DFT results

Task: estimate the GGA-PBEsol result for a neutral O vacancy in rocksalt magnesium monoxide (calculated in a cell of 32 atoms).
Answer: average nearest-neighbor outward relaxation at the defect site 0.013 Å and greatest distance moved by any host atom 0.013 Å

Q: What does PBE0 give for Sn substituting for Sc in Sc2O3 [R-3c] (25% Sn)?
A: The computed largest gap near E_F is 2.663 eV, the computed occupied-unoccupied gap is 1.101 eV, the net spin magnetic moment per cell is 0.994 μB and the largest local magnetic moment (spin contribution) is 0.362 μB.
Experimentally, undoped Sc2O3 (cubic, Ia-3) has a band gap of 6.0 eV.

Task: estimate the PET-MAD-S 1.6 (machine-learned potential) result for CSi3(11-20) surface [R3m] (d_slab = 8.2 Å).
Answer: surface energy 1.00 J m⁻²

Task: estimate the GGA-PBEsol result for neutral interstitial N in AlN (aluminium nitride) [F-43m] (in the aluminum-rich limit, using a cell of 54 atoms).
Answer: ΔE_f 7.86 eV

Task: estimate the GGA-PBEsol result for the (010) surface of LaTaO4 [Cmc21] (7.3 Å film).
Answer: computed bandgap 3.20 eV

Q: What does PET-OMat-S (machine-learned potential) give for the (001) surface plane of wulfenite (lead molybdenum oxide) (d_slab = 9.0 Å)?
A: The surface energy is 0.22 J m⁻².

Q: What does PET-OMAD-S+D3(BJ) (machine-learned potential) give for AlAs4Ga3In2Sb2 [C2]?
A: The heat of formation is -0.13 eV per atom.

Q: What does HSE06 give for a (100) film of tungsten ruthenium oxide (WRuO4) (~10 Å thick ({110} of the parent tetragonal lattice), outermost O replaced by Se)?
A: The largest local magnetic moment (spin contribution) is 0.790 μB.